{"formula": "(3 1 1̄)-oriented SnAg₂Sr₂ surface", "sg": "C2/c, monoclinic", "case": "Ag termination above Ag and Sr", "xc": "r2SCAN meta-GGA", "work function [eV]": 3.11}
{"formula": "(1 0 0)-oriented Al₈Cu₄Np surface", "sg": "I4/mmm, tetragonal", "case": "Al termination above Al and 4 Cu", "xc": "r2SCAN meta-GGA", "work function [eV]": 4.46}
{"formula": "(101̄1)-oriented ScY₃Ca₃S₈ surface", "sg": "R3̄m, rhombohedral", "case": "a half layer of S termination above Ca₂YSc, 4 S and CaY₂", "xc": "r2SCAN meta-GGA", "work function [eV]": 4.11}
{"formula": "(0 0 1)-oriented Pt₂NbTi₅ surface", "sg": "P4̄m2, tetragonal", "case": "Ti₂Pt termination above Nb", "xc": "r2SCAN meta-GGA", "work function [eV]": 4.25}